* surface reaction of adsorbed Si3H8 with adsorbed F, giving adsorbed SiH3SiH2SiH2 and HF, on Si-terminated tetragonal MoSi2(112) carrying 14.5 pre-adsorbed F per nm², cell cross-section 1.24 nm^2: r2SCAN+rVV10//rev-vdW-DF2 (remark: the same calculation in rev-vdW-DF2 missed its lab check on clean surfaces' barriers; the layer has a lower arrangement that the search missed; the barrier may be far too high, as the path may not begin at the reactant's lowest pose; the surface itself rearranges; the layer rearranges into a higher form than its reference, and a lower one may exist; may include a further rebuilding of the surface) transition-state energy relative to that on the clean surface, both referenced to the gas phase 2.02 eV